Compound  Symmetry  Method  Result
tetragonal Pb$_2$EuAtF$_5$  P4/nmm, no. 129  r²SCAN  sizes of spin moments (with spin-orbit coupling, Eu) 6.75 μB; net spin moment (with spin-orbit coupling) 6.90 μB per formula unit
orthorhombic intermetallic Ni$_5$Pt$_6$Zn  Immm, no. 71  r²SCAN  sizes of spin moments (with spin-orbit coupling, Pt) 0.32 μB; net spin moment (with spin-orbit coupling) 6.33 μB per formula unit